formula; case; theory; remark; result
SiFN(CH3)2(ads) → N(CH3)2(ads) + SiF(ads) on mixed-terminated (Si/Ti) Ti5Si3(0001); -; RPBE//rev-vdW-DF2; "not checked against measurements; the program warned about an electronic state"; reaction energy (each species adsorbed separately) 0.38 eV
dissociation of adsorbed cyclo[C(CH2CH3)(SiI3)CHCHCHCH] into adsorbed EtCp and adsorbed SiI3 on Ni/Si-terminated NiSi(010), with axes b < a < c; -; RPBE//rev-vdW-DF2; "not checked against measurements; an adsorbate has partly split; may include a sideways shift of the top layer, which this method favours"; reaction energy (each species adsorbed separately) -0.92 eV
amorphous Si3N4 with 4.3 NH2 and 4.3 NH per nm²; etch step (*N)2(*NH)SiF + HCl(g) → (*N)(*NH)SiClF + *NH (HCl breaking the Si-N back bond (to *N)), at the Si that starts bonded to F at 1.61, N at 1.70, N at 1.78 and N at 1.82 Å, whose 1.78 Å bond breaks, 1.16 nm² cell; rev-vdW-DF2//r²SCAN+rVV10; "not checked against measurements; its edge-sharing tetrahedra may be unusually reactive; one patch of a glass that a learned potential made; one site of one small amorphous model; the surface is metastable, as it has a lower form"; reaction energy (from the separated reactants to the product) -0.68 eV
the reaction SiCl3* → SiCl2* + Cl* on Ni-terminated δ-Ni2Si(100) (axes b < a < c) precovered with 5.7 SiCl per nm²; 1.05 nm² cell; optB88-vdW//rev-vdW-DF2; "not checked against measurements; the layer rearranges into a higher form than its reference, and a lower one may exist"; reaction energy (each species adsorbed separately) -0.62 eV
reaction Si2H6* → 2 SiH3* on Si-terminated NbSi2(10-12) precovered with 16.3 F per nm²; periodic surface cell of 1.53 square nanometres; RPBE//rev-vdW-DF2; "not checked against measurements; the surface itself rearranges; it may split as it lands; the layer rearranges into a higher form than its reference, and a lower one may exist; the layer has a lower arrangement that the search missed; may include a further rebuilding of the surface"; reaction energy (each species adsorbed separately) 2.18 eV
*SiBr3I → *SiBr2I + *Br on Mo5Si3(110) (Si-terminated); -; RPBE//rev-vdW-DF2; not checked against measurements; reaction energy (each species adsorbed separately) -1.01 eV
clean (-111) facet of m-ZrO2; ligand transfer O* + TiF4 → O-TiF3* + F*, which hands F to a top Zr atom (originally bonded to 6 O), in-plane supercell area: 1.33 nm2; RPBE//r²SCAN+rVV10; "not checked against measurements; the ligand ends on another atom"; reaction energy (from the separated reactants to the product, at the best site found) -1.19 eV
elementary step *CH2CHCHC → *CHCHCHC + *H on tetragonal-phase MoSi2(110) with mixed Mo/Si termination; -; optB88-vdW//rev-vdW-DF2; not checked against measurements; reaction energy (each species adsorbed separately) 0.18 eV
Ge(001)-(2×1), bare except at the reaction site; "reaction In(CH3)2* → InCH3* + CH3* (decomposition of an adsorbed fragment; the group's CH3 moves to a surface Ge atom that is three or more bonds from its site, and its In atom bonds to a surface Ge atom that is two bonds from its site) at the two atoms of one dimer (Ge-In(CH3)2 and Ge-CH3), 2.56 nm² simulation cell"; HSE06-D3(BJ)//r²SCAN+rVV10; "not checked against measurements; the reference surface relaxed to a lower form"; "reaction energy -0.65 eV; reaction energy (to the product, at the best site found) -1.04 eV"
amorphous Si2N2O with 1.7 NH2, 3.4 OH and 3.4 NH per nm²; reaction NH2* + H2O → OH* + NH3 (surface group's replacement), computational cell spanning 1.18 nm^2; RPBE//r²SCAN+rVV10; "not checked against measurements; its edge-sharing tetrahedra may be unusually reactive; one patch of a glass that a learned potential made"; "reaction energy (from the separated reactants to the separated products) -0.24 eV; reaction energy (from the separated reactants to the adsorbed products, before desorption) 0.27 eV; desorption energy of the gaseous product -0.50 eV"
CHOH* → CH* + OH* on D0₂₃ ZrAl3(110) (Al-terminated); -; optB88-vdW//rev-vdW-DF2; not checked against measurements; reaction energy (each species adsorbed separately) -2.29 eV
the reaction SiCl2F* → SiClF* + Cl* on Co/Si-terminated CoSi2(110); -; optB88-vdW//rev-vdW-DF2; not checked against measurements; reaction energy (each species adsorbed separately) 0.06 eV
CH3CO(ads) → CH3C(ads) + O(ads) on the Rh(100) surface; -; rev-vdW-DF2; not checked against measurements; reaction energy (each species adsorbed separately) -0.05 eV
glassy HfSiO4; reaction Hf-O + HBr → Hf-Br + H-O of one molecule with one Hf-O bond, one typical bond, r = 2.02 Å, θ(Hf–O–Hf) = 113°/147° to it, nearest neighbors of attacked Hf: 6 O, of leaving O: 3 Hf; r²SCAN on r²SCAN+rVV10 geometries; "the same calculation in r2SCAN+rVV10 missed its lab check on reaction energies; a learned potential made the glass; other bonds change too; the search is unsure in glasses with a metal; the molecule splits at another bond first; the attacked bond doesn't fully break"; reaction energy (from the free gas and the empty glass, negative if favourable) 1.28 eV
surface reaction Al(N(CH3)2)2Cl(ads) → Al(N(CH3)2)2(ads) + Cl(ads) on Ni2Al3(10-11) with Al termination; -; RPBE//rev-vdW-DF2; this method puts whole depositions too far uphill; reaction energy (each species adsorbed separately) 0.30 eV
amorphous organosilicate dielectric (SiCOH) averaging 0.33 methyl groups per silicon atom (simulated as Si30C10O55H30); reaction Si-CH3 + H2S → Si-SH + CH4 of one molecule with one Si-CH3 bond, single typical site: bond length 1.83 Å, Si under attack with 3 O and 1 C neighbors, departing C with 3 H and 1 Si neighbors and angles to the bond of 110°, 111° and 112°; PBE0-D3(BJ) on r²SCAN+rVV10 geometries; "the same calculation in r2SCAN+rVV10 missed its lab check on reaction energies; the glass is a bond-switching model"; reaction energy (from the free gas and the empty glass, with the by-product removed to the gas, negative if favourable) -0.61 eV
amorphous SiO2 surface with an OH density of 4.1 nm⁻²; "reaction O-H* + O-POCl2* → (O)2POCl* + HCl (later ligand exchange; following O-H* + POCl3 → O-POCl2* + HCl; the grafted P is bonded to one O of the surface), 1.45 nm² simulation cell"; r²SCAN+rVV10; "not checked against measurements; one patch of a glass that a learned potential made"; "reaction energy (to the separated products) 0.31 eV; reaction energy (to the separated products, at the best site found) 0.21 eV; reaction energy (to the adsorbed products, before desorption) 0.04 eV; desorption energy of the gaseous product 0.27 eV"
SiH3CH3* dissociation to SiH2CH3* + H* over Si-precovered, Si-terminated Mo3Si(110) (17.7 adatoms/nm²); periodic surface cell of 1.35 square nanometres; RPBE//rev-vdW-DF2; "not checked against measurements; the surface itself rearranges; the layer rearranges into a lower form than its reference; the search may have missed a lower arrangement of the layer"; reaction energy (each species adsorbed separately) -0.63 eV
the reaction CHNH2* → CHNH* + H* on Al/Ru-terminated RuAl(110); -; RPBE//rev-vdW-DF2; not checked against measurements; reaction energy (each species adsorbed separately) -0.58 eV
the reaction Si3H8* → SiH3SiH2SiH2* + H* on Si-terminated IrSi(011) (axes b < a < c) precovered with 5.1 F per nm²; 1.57 nm² cell; RPBE//rev-vdW-DF2; "not checked against measurements; an adsorbed state may be short-lived; it may split as it lands"; reaction energy (each species adsorbed separately) -1.39 eV
CH3CH(CH3)NC(CH3)N* dissociation to CH3C(CH3)NC(CH3)N* and H* on the Al/Ni-terminated NiAl(110) surface at a preadsorbed Al coverage of 12.8 nm⁻²; periodic surface cell of 0.94 square nanometres; r²SCAN+rVV10//rev-vdW-DF2; "not checked against measurements; the surface itself rearranges"; reaction energy (each species adsorbed separately) 1.10 eV
Pt(C2H5)F5* + H* → PtF5* + C2H6* on Pt(111); -; optB88-vdW//rev-vdW-DF2; this method puts whole depositions too far uphill; reaction energy (each species adsorbed separately) 0.29 eV
amorphous Y2O3; reaction Y-O + HCl → Y-Cl + H-O of one molecule with one Y-O bond, lowest found in a search over such bonds; r²SCAN+rVV10; "this method missed its lab check on reaction energies; a learned potential made the glass; the search is unsure in glasses with a metal; the attacked bond doesn't fully break; includes a lasting rearrangement of the glass; includes a settling of the glass itself"; reaction energy (from the free gas and the empty glass, negative if favourable) -2.29 eV
the reaction CHCHO* → C2H2* + O* on Ir(100); -; rev-vdW-DF2; not checked against measurements; reaction energy (each species adsorbed separately) -0.42 eV
amorphous InGaZnO4; reaction Zn-O + HCl → Zn-Cl + H-O of one molecule with one Zn-O bond, at one 1.98 Å bond picked as typical, with the attacked Zn bonded to 4 O, and the leaving O to 3 Zn and 1 In at angles of 86°, 109° and 114° to the bond; rev-vdW-DF2 on r²SCAN+rVV10 geometries; "the same calculation in r2SCAN+rVV10 missed its lab check on reaction energies; a learned potential made the glass; other bonds change too; the search is unsure in glasses with a metal; the molecule falls apart with no barrier; the attacked bond doesn't fully break; includes a lasting rearrangement of the glass"; reaction energy (from the free gas and the empty glass, negative if favourable) 1.03 eV
reaction dmap* → CH3N(CH3)CH2C(CH3)O* + H* on Al/Cu-terminated θ-CuAl2(101); dmap: 1-dimethylamino-2-propoxide; r²SCAN+rVV10//rev-vdW-DF2; not checked against measurements; reaction energy (each species adsorbed separately) 0.46 eV
glassy Si4O5N2; reaction Si-N + HCl → Si-Cl + H-N of one molecule with one Si-N bond, one site picked for a low product, d(Si–N) = 1.84 Å, CN(attacked Si) = 3 O + 1 N, CN(leaving N) = 3 Si, ∠Si–N–Si = 110° and 142° to this bond; r²SCAN on r²SCAN+rVV10 geometries; "the same calculation in r2SCAN+rVV10 missed its lab check on reaction energies; a learned potential made the glass"; reaction energy (from the free gas and the empty glass, negative if favourable) -1.38 eV
reaction AlH2(acac)* → AlH2* + acac* on Al/Cu-terminated η2-CuAl(001) (axes b < c < a); acac: acetylacetonate; optB88-vdW//rev-vdW-DF2; this method puts whole depositions too far uphill; reaction energy (each species adsorbed separately) 0.99 eV
the reaction SiCl4* → SiCl3* + Cl* on Si-terminated ZrSi2(021) (axes c < a < b); -; r²SCAN+rVV10//rev-vdW-DF2; not checked against measurements; reaction energy (each species adsorbed separately) -1.77 eV
otherwise adsorbate-free Si0.5Ge0.5(001) 2×1 surface, epitaxially strained to Si (−2.0%); "reaction SiHCl* → SiCl* + H* (decomposition of an adsorbed fragment; the group's H moves to a surface Ge atom that is bonded to its site) bridging neighbouring atoms of two dimers in one row (Si and Si), 2.36 nm² simulation cell"; r²SCAN+rVV10; "not checked against measurements; one random arrangement of the alloy; the reference surface relaxed to a lower form"; "reaction energy 0.24 eV; reaction energy (to the product, at the best site found) -0.13 eV"
clean α-Al2O3(1-102) surface; etch step SF4(g) → F (on 1 Al) + SF3 (on 1 O) (SF4 breaking its S-F bond), lateral cell size: 1.22 nm²; RPBE//r²SCAN+rVV10; not checked against measurements; reaction energy (from the separated reactants to the product) -0.81 eV
phosphosilicate glass (PSG) with P:Si = 1:8 (Si32P4O74 model); reaction P-O + HBr → P-Br + H-O of one molecule with one P-O bond, at a representative 1.54 Å P–O bond, attacked P coordinated by 4 O, leaving O by 1 P and 1 Si, P–O–Si angle 157°; r²SCAN on r²SCAN+rVV10 geometries; "the same calculation in r2SCAN+rVV10 missed its lab check on reaction energies; the glass is a bond-switching model"; reaction energy (from the free gas and the empty glass, negative if favourable) 1.42 eV